{"compound": "wurtzite-structure GaN with 33.3% of its cation sites occupied by Gd", "system": "(0001) layer under equibiaxial strain of -2%, one Ga32Gd16N48 special quasi-random cell, domain-wall-free polarity inversion through the h-BN-like layered structure", "method": "DFT-r2SCAN", "½ΔP on switching, c-axis component [μC/cm2]": 117.0}
{"compound": "wurtzite-structure ZnS with 25% of its cation sites occupied by Mg", "system": "stress-free, one Zn36Mg12S48 SQS, homogeneous ferroelectric reversal along the path through the layered-hexagonal nonpolar reference", "method": "r²SCAN+rVV10", "½ΔP on switching, c-axis component [μC/cm2]": 61.8, "average anion displacement during polarization switching, measured against the cations [Å]": 1.567, "path-averaged Z* per anion [e]": -1.98}
{"compound": "wurtzite Al0.67Sc0.33N co-doped with Zn on 4.17% of cation sites and O on 4.17% of anion sites", "system": "stress-free, one Al30Sc16Zn2N46O2 SQS, homogeneous ferroelectric reversal along the path through the layered-hexagonal nonpolar reference", "method": "DFT-PBEsol", "½ΔP on switching, c-axis component [μC/cm2]": 102.8}
{"compound": "noncentrosymmetric orthorhombic Pca2₁ polymorph of Hf0.5Zr0.5O2", "system": "(101) film, -2% biaxial strain, Hf16Zr16O64 SQS cell, homogeneous polarization switching via the tetragonal phase", "method": "DFT-PBEsol", "remark": "not checked against measurements", "½ΔP on switching, c-axis component [μC/cm2]": 58.7}